{"formula": "monoclinic ZrO2", "sg": "No. 14", "case": "N(i), charge 0, spin 1/2, about C1 symmetry, nucleus: Zr with 7 O at 2.05 to 2.35 Å and 1 N at 2.74 Å, 2.74 Å from the atom with the most spin", "xc": "DD-PBE0 on HSE06 geometries", "remark": "this charge is never the stable one; the isotropic part lacks core polarization", "b(⁹¹Zr) (axial hf coupling, A∥ = a + 2b) [MHz]": -0.68}
{"formula": "ordered Hf0.5Zr0.5O2", "sg": "No. 7", "case": "N(O), polar orthorhombic phase, Hf and Zr in alternate (001) planes, charge 0, spin 1/2, on the O site with 2 Hf and 1 Zr at a mean 2.11 Å, about C1 symmetry, nucleus: Zr with 6 O at 2.04 to 2.29 Å and 1 N at 2.20 Å, 2.2 Å from the atom with the most spin", "xc": "DFT-HSE06", "remark": "this charge is never the stable one; the isotropic part lacks core polarization", "b(⁹¹Zr) (axial hf coupling, A∥ = a + 2b) [MHz]": -0.65}
{"formula": "α-Al2O3", "case": "Zr(Al), charge -1, spin 1, about C3 symmetry, nucleus: Zr with 6 O at 2.12 to 2.23 Å, part of the defect and with the most spin", "xc": "r2SCAN on HSE06 geometries", "remark": "hardly checked against measurements for such a metal; the orbital term is left out, and may be large; the isotropic part lacks core polarization; in a test radical the isotropic part was over 25% off the all-electron value", "b(⁹¹Zr) (axial hf coupling, A∥ = a + 2b) [MHz]": 7.75}
{"formula": "diamond cubic Si", "sg": "No. 227", "case": "Zr(i), charge +2, spin 1, about C3v symmetry, nucleus: Zr with 10 Si at 2.52 to 2.85 Å, part of the defect and with the most spin", "xc": "DD-PBE0 on HSE06 geometries", "remark": "hardly checked against measurements for such a metal; the orbital term is left out, and may be large; the isotropic part lacks core polarization", "b(⁹¹Zr) (axial hf coupling, A∥ = a + 2b) [MHz]": 2.69}
{"formula": "ZrSiO4", "sg": "No. 141", "case": "V(Si), charge -1, spin 1/2, about C1 symmetry, nucleus: Zr with 8 O at 2.10 to 2.28 Å, 3.1 Å from the atom with the most spin", "xc": "r2SCAN on HSE06 geometries", "remark": "the state is in doubt; the isotropic part lacks core polarization; in a test radical the isotropic part was over 25% off the all-electron value", "b(⁹¹Zr) (axial hf coupling, A∥ = a + 2b) [MHz]": -0.63}